We ran PBE+D3(BJ) on substitutional As on the S site (next to 3 V) in MoVS4 [No. 187] (6.25% As) and found that its density of states N(E) averaged over approximately EF ± 0.4 eV is 0.376 states/eV per atom, its spin polarization ratio near the Fermi energy is -6.49 %, its total spin moment ms of the cell is 2.876 μ_B and its max. atomic spin moment ms is 0.651 μ_B.
When substitutional As on the P site (next to 3 Ru and 6 Zr) in h-zirconium ruthenium phosphide [No. 189] (16.7% As) is calculated with r2SCAN, the density of states N(E) averaged over approximately EF ± 0.4 eV is 0.490 states/eV per atom.
When a neutral W vacancy in WN (tungsten mononitride) [No. 186] (36-atom cell) is calculated with PBE, the density of states N(E) averaged over approximately EF ± 0.4 eV is 0.596 states/eV per atom.
We ran PBEsol on a neutral Ni-on-S antisite in Ni3S4 [I41/amd] (28-atom cell) and found that its density of states N(E) averaged over approximately EF ± 0.4 eV is 0.576 states/eV per atom.
When Si2GeSn [P3m1] is calculated with PBEsol, the density of states N(E) averaged over approximately EF ± 0.4 eV is 0.099 states/eV per atom.
We ran PBE on a neutral Cu vacancy (site 1 of 2) in orthorhombic YBa2Cu3O7 (26-atom cell) (remark: doubtful) and found that its density of states N(E) averaged over approximately EF ± 0.4 eV is 0.431 states/eV per atom.
We ran rev-vdW-DF2 on substitutional P on the S site (site 3 of 3) in TiSnS3Te [No. 156] (under -0.5% of biaxial strain in the (0001) plane (on the ordered crystal's own axes), 16.7% P) and found that its density of states N(E) averaged over approximately EF ± 0.4 eV is 0.336 states/eV per atom.
We ran PBE on substitutional S on the Br site in NaTiNBr [No. 160] (25% S) and found that its density of states N(E) averaged over approximately EF ± 0.4 eV is 0.489 states/eV per atom, its spin polarization ratio near the Fermi energy is 27.24 %, its total spin moment ms of the cell is 1.691 μ_B and its max. atomic spin moment ms is 0.428 μ_B.
When Sn3Ge4Si2C [Cm] is calculated with PBEsol, the density of states N(E) averaged over approximately EF ± 0.4 eV is 0.091 states/eV per atom.
We ran r2SCAN+D3(BJ) on GeSSe [No. 164] and found that its density of states N(E) averaged over approximately EF ± 0.4 eV is 0.145 states/eV per atom.
When TaVSi4 [F222] is calculated with r2SCAN, the density of states N(E) averaged over approximately EF ± 0.4 eV is 0.343 states/eV per atom.
When Ta2W4CN5 [No. 8] is calculated with LDA, the density of states N(E) averaged over approximately EF ± 0.4 eV is 0.396 states/eV per atom.